Computed values

At the DFT-r2SCAN level, an In atom (with a share of the trapped electrons; neighbours O at 2.21, 2.25, 2.30, 2.31 and 2.32 Å; nearest metal Ga at 2.75 Å; 1.69 Å from the defect) at an O vacancy with one H 2.3 Å away (charge -1; as H on metal; the missing O was bonded to 1 In, 2 Ga and 1 Zn; the metals nearest to the vacant site are Ga at 1.6 Å, In at 1.7 Å, Ga at 2.5 Å, Zn at 2.6 Å and In at 3.7 Å) in a-InGaZnO (In:Ga:Zn = 1:2:1) (remark: such values missed their lab check, which had only other elements; a learned potential made the glass; metals trap two of the electrons, and in HSE06 such forms are almost never as stable as charge +1) shows a ¹¹⁵In quadrupolar coupling constant C_Q of -180 MHz and an EFG tensor asymmetry of 0.35. At the r2SCAN+rVV10 level, a C atom (bonded to H and 2 O, and to Al of the surface) of intact adsorbed HCOOH on bare Al(111) (coverage 0.91 per nm²) shows a C–H bond length of 1.10 Å, a shortest C–O bond of 1.36 Å, a length of the longest carbon–oxygen bond of 1.56 Å, a distance from adsorbate C to the bonded surface Al atom of 2.09 Å and a height relative to the topmost heavy atom of the surface before adsorption of 1.9 Å. At the DFT-r2SCAN level, an extra Mn atom in organosilicate glass (SiCOH) with one methyl group to each Si (electron chemical potential at midgap) (remark: not checked against measurements; the glass is a bond-switching model; a higher charge may be more stable; no lower charge was tried) shows an equilibrium charge state of 0.00 e. According to PBEsol ΔSCF on r2SCAN+rVV10 geometries, an N atom (bonded to 2 H and C) of intact adsorbed aniline on bare Pd(111) slab (adsorbed at an areal density of 0.95/nm²) (remark: not checked against measurements) has a core-level N 1s binding-energy shift (relative to N bonded to 2 H and C in gaseous aniline, after adding the adsorbate-free surface's work function) of -0.89 eV. According to r2SCAN on HSE06 geometries, a Ge substitutional on Si neighboring interstitial Li in low quartz (SiO$_2$) (charge 0, spin 1/2, about C1 symmetry, nucleus: O with 1 Si at 1.61 Å, 1 Li at 1.83 Å and 1 Ge at 2.01 Å, 2.01 Å from the atom with the most spin) (remark: this charge is never the stable one) has an oxygen-17 quadrupole coupling constant (QCC) of -3.35 MHz and a Voronoi spin population of the atom of 0.195 electrons. According to optB86b-vdW on r2SCAN geometries, Sn interstitial migration in cubic TiC [Fm-3m, no. 225] (remark: not checked against measurements) has a migration energy for three-dimensional diffusion of 4.83 eV, a highest saddle-point energy along the Sn diffusion path relative to bulk Sn of 14.08 eV, an energy of the true interstitial relative to the lowest-energy configuration, in which it occupies a host site of 3.51 eV and an E$_m$ for the direct interstitial mechanism, solute never residing on a host site of 1.32 eV. At the DFT-r2SCAN level, interstitial He in orthorhombic MoN [Pnma, no. 62] (energetically preferred site, He with 4 N and 3 Mo neighbors) shows an energy quantum of the softest of the three localised helium vibrations with the host held fixed of 96 meV, an intermediate ħω of the three localized He modes in a rigid host lattice of 108 meV and a ħω_max of the three He modes (fixed host) of 114 meV. At the DFT-r2SCAN level, polar orthorhombic (Pca21) HfO$_2$ with Si on 6.25% of the cation sites and Ti on 6.25% of the cation sites (zero external stress, random alloy modelled by one Hf$_{28}$Si$_2$Ti$_2$O$_{64}$ SQS) (remark: the polar phase is strongly distorted) shows a mean static dielectric constant at fixed strain of 28.3, a static dielectric constant along the long a axis at fixed strain of 19.0, a b-axis static k value at fixed strain of 29.2 and a low-frequency dielectric constant along [001], the polar axis, at constant strain of 36.6. According to LAK on r2SCAN geometries, a Zn atom (neighbours O at 1.94, 1.95 and 2.13 Å; H at 1.64 Å; nearest metal Ga at 2.99 Å; 1.64 Å from the defect) at interstitial H (charge -1; as H on metal; nearest metals Zn at 1.6 Å, Zn at 1.6 Å, Ga at 2.7 Å, Ga at 3.0 Å and Ga at 3.4 Å) in amorphous Ga-Zn oxide (Ga:Zn = 1:1) (remark: such values missed their lab check; a learned potential made the glass; usually not the lowest form at this charge; includes a lasting rearrangement of the glass) has a C_Q(⁶⁷Zn) of 19.0 MHz and an EFG tensor asymmetry of 0.69. At the BEEF-vdW + harmonic transition-state theory on rescaled rev-vdW-DF2 geometries and vibrations level, outward diffusion of H at the Sc-terminated ScSi(010) surface (axes c < a < b, the most weakly bound atom of an adsorbed layer of 10.3 H atoms/nm² (6 per cell), with the others left on the surface, from its most stable site up to 2.15 Å deep to that on the surface, no tunneling) (remark: not checked against measurements) shows a lg(k/s⁻¹) at 200 °C of 8.6, a lg(k/s⁻¹) at 300 °C of 9.4 and a lg(k/s⁻¹) at 400 °C of 10.0. At the DFT-r2SCAN level, an In atom (neighbours O at 2.17, 2.17, 2.17, 2.21, 2.22 and 2.35 Å; nearest metal Zn at 2.94 Å; 4.78 Å from the defect) at an O vacancy holding one H (charge 0; as H on metal; the missing O was bonded to 1 In, 1 Ga and 2 Zn; nearest metals Zn at 1.8 Å, Ga at 1.9 Å, Zn at 2.1 Å, In at 2.6 Å and Zn at 3.3 Å) in amorphous In-Ga-Zn oxide (In:Ga:Zn = 4:2:3) (remark: not checked against measurements; a learned potential made the glass; it may ionize in a larger cell; this method's Ga and In couplings were 30 to 70% too small in two measured radicals; the isotropic part lacks core polarization; this form is never the stable one in HSE06) shows a ¹¹⁵In isotropic hyperfine coupling constant of 246 MHz, a ¹¹⁵In hyperfine coupling tensor principal component (smallest in magnitude) of 243 MHz, an intermediate-magnitude principal value of the ¹¹⁵In hyperfine tensor of 244 MHz and a ¹¹⁵In hyperfine coupling tensor principal component (largest in magnitude) of 250 MHz. According to rev-vdW-DF2, the band of the bend of OH bonded to Ga (one mode per cell) at the reacting site before the step O-H* + Si2Cl6 → O-Si(SiCl3)Cl2* + HCl (SiCl3 = trichlorosilyl) on OH-terminated amorphous InGaZnO$_4$ (6.9 OH nm⁻²) (computational cell 1.2 nm² in area) (remark: not checked against measurements; one small patch, and a learned potential made the glass) has an integrated IR absorption intensity per cell, polarised along the surface normal of 13 km/mol. At the rev-vdW-DF2 level, Si$_2$Cl$_6$ on Si-terminated Mo$_3$Si(110) with 3.0 preadsorbed PF$_3$ per nm² (slab area 1.35 × 10⁻¹⁴ cm² per cell) (remark: this method missed its lab check on clean surfaces; it binds differently on the clean surface) shows a change in adsorption energy relative to the clean surface (positive = weaker binding) of 0.07 eV. At the PBE0-D3(BJ)/SMD//B3LYP-D4 level, Si–N bond cleavage by H$_3$PO$_4$ together with H$_3$O⁺ in the silicon nitride cluster model Si(NH$_2$)(OH)$_2$-N(SiH$_3$)$_2$ in aqueous solution (3 more waters included explicitly, 1 mol dm⁻³ etchant with its components already associated, proceeds associatively) (remark: this method missed its lab check) shows a relative free energy of the product complex (PC) at 25 °C, with the sum of the isolated reactants set to zero of -34.6 kJ/mol. According to LAK on r2SCAN geometries, an O atom (bonded to 3 Ga; 3.40 Å from the defect) at an O vacancy (charge 0; the missing O was bonded to 1 In and 2 Ga; nearest metals Ga at 1.8 Å, In at 1.8 Å, Ga at 2.6 Å, Ga at 3.3 Å and Ga at 3.3 Å) in a-InGaZnO (In:Ga:Zn = 1:4:1) (remark: such values missed their lab check; a learned potential made the glass) has a C_Q (e²qQ/h) of ¹⁷O of 3.86 MHz. At the DFT-r2SCAN level, an O atom (bonded to 1 In and 3 Zn at 1.95 to 2.51 Å) in amorphous In-Zn oxide (In:Zn = 1:2) (defect-free, quenched sample 6) (remark: such values missed their lab check; a learned potential made the glass) shows a C_Q (e²qQ/h) of ¹⁷O of 4.71 MHz and an EFG tensor asymmetry of 0.20.